Within HSE06 on r2SCAN geometries, an In atom (bonded to 5 O; 2.44 Å from the defect) at interstitial H (charge +1; as a hydroxyl; nearest metals Zn at 2.4 Å, Ga at 2.4 Å, In at 2.4 Å, In at 2.5 Å and Zn at 2.6 Å) in amorphous multicomponent oxide with In, Ga and Zn cations in a mole ratio of 5:1:3 (remark: such values missed their lab check, which had only other elements; a learned potential made the glass) is found to have a C_Q(¹¹⁵In) of -354 MHz.
Within r2SCAN meta-GGA, an O atom (neighbours In at 2.13 Å (which has 5 O), In at 2.16 Å (5 O), In at 2.23 Å (6 O), In at 2.27 Å (6 O); 2.84 Å from the defect) at an O vacancy (charge 0; the missing O was bonded to 1 In, 1 Ga and 1 Zn; nearest metals Ga at 1.7 Å, Zn at 1.7 Å, In at 2.2 Å, In at 3.0 Å and Zn at 3.3 Å) in amorphous multicomponent oxide with In, Ga and Zn cations in a mole ratio of 2:1:3 (remark: such values missed their lab check; a learned potential made the glass) is found to have a nuclear quadrupole coupling constant C_Q of ¹⁷O of 2.65 MHz and a ηQ of 0.38.
One triplet O2 molecule in MgSiO3 in the amorphous state was studied in r2SCAN on r2SCAN+rVV10 geometries (remark: not checked against measurements; a learned potential made the glass; the search can miss sites where the gas takes an electron or reacts), where its binding energy at the deepest site in the host (free gas as zero, negative if bound, median across 5 cells) equals 0.29 eV.
Within GGA-PBEsol, Sn_2 on β-Si3N4(10-10) (4.5 NH2 nm⁻² and 4.5 NH nm⁻²) (lowest-energy structure found, unreacted with the surface) (remark: the same calculation in r2SCAN+rVV10 missed its lab check; may include a change of the surface itself; the program warned about an electronic state) is found to have an energy released per atom on forming the adsorbed cluster from free gas-phase atoms (positive if exothermic) of 2.20 eV.
the vapor-phase conversion of AlH2Cl and SiH4 into AlH3 and SiH3Cl by exchange of ligands was studied in transition-state theory with Eckart tunneling on ωB97M-V//ωB97X-D3(BJ) (remark: not checked against measurements), where its base-10 logarithm of the limiting high-pressure rate constant k∞ in cm³ molecule⁻¹ s⁻¹ at 100 °C equals -24.1, its base-10 logarithm of the limiting high-pressure rate constant k∞ in cm³ molecule⁻¹ s⁻¹ at 200 °C equals -21.6, its base-10 logarithm of the limiting high-pressure rate constant k∞ in cm³ molecule⁻¹ s⁻¹ at 300 °C equals -20.0 and its base-10 logarithm of the limiting high-pressure rate constant k∞ in cm³ molecule⁻¹ s⁻¹ at 400 °C equals -18.8.
An O atom (neighbours Ga at 1.89 Å (which has 4 O), Zn at 2.00 Å (4 O), In at 2.15 Å (5 O), Zn at 2.16 Å (3 O); 2.4 Å from the defect) at an O vacancy (charge 0; the missing O was bonded to 1 Ga and 3 Zn; nearest metals Zn at 1.5 Å, Ga at 2.2 Å, Zn at 2.4 Å, Zn at 2.6 Å and Ga at 3.1 Å) in amorphous multicomponent oxide with In, Ga and Zn cations in a mole ratio of 1:3:6 (spectral broadening 1 eV, measured ZnO peak used as the energy calibration standard) was studied in r2SCAN with a full core hole (remark: such values missed their lab check; a learned potential made the glass; it may ionize in a larger cell), where its O K-edge absorption threshold (taken at a cross-section of 0.25 Mb) equals 531.50 eV, its E_centroid (O K-edge XAS, 528–548 eV) equals 538.51 eV, its X-ray absorption peak energy Ep (O K edge, 1st of 2 peaks) equals 534.2 eV and its O K-edge XAS peak position (peak 2 of 2) equals 542.3 eV.
Within RPBE on rescaled r2SCAN geometries, a free-standing 2.92 nm thick (110) film of PtAl2 (Fm-3m) (14 atomic layers, 300 K, current along [001]) (remark: not checked against measurements) is found to have a Sharvin conductance per width GSh/W at a Fermi-level offset of -0.2 eV of 27.3 G₀/nm, a Sharvin conductance per width GSh/W at a Fermi-level offset of -0.1 eV of 27.6 G₀/nm, a Sharvin conductance per width GSh/W at a Fermi-level offset of +0.1 eV of 25.5 G₀/nm and a Sharvin conductance per width GSh/W at a Fermi-level offset of +0.2 eV of 27.3 G₀/nm.
Li and Ta co-doped wurtzite GaN (12.5% and 12.5% of cation sites, respectively) (stress-free, single Ga36Li6Ta6N48 special quasirandom structure, collective polarization reversal through the hexagonal-BN-like intermediate) was studied in HSE06 on r2SCAN+rVV10 geometries, where its calculated band gap Eg (at the transition state) equals 1.56 eV.